{"formula": "orthorhombic AsCuGa2Te2", "sg": "F222", "xc": "optPBE-vdW", "volume per atom [Å^3/atom]": 27}
{"formula": "hexagonal AlN2Zr3", "sg": "P63/mmc", "case": "C_N center, 1 out of 12", "xc": "SevenNet-0 (machine-learned potential)", "substitution energy E_sub [eV]": 1.3}
{"formula": "CsCl-type InRh", "sg": "Pm-3m", "case": "Si_In center, x_Si = 12.5%", "xc": "HSE06", "density of states within about 0.4 eV of the Fermi energy [states/eV per atom]": 0.473}
{"formula": "cubic Mn3Si", "sg": "Fm-3m", "case": "As_Si center, 1 out of 8", "xc": "PBEsol", "remark": "doubtful", "density of states within about 0.4 eV of the Fermi energy [states/eV per atom]": 0.911, "spin polarization near the Fermi level [%]": 64.21, "total spin magnetic moment of the cell [μB]": 9.579, "largest local magnetic moment (spin contribution) [μB]": 2.269}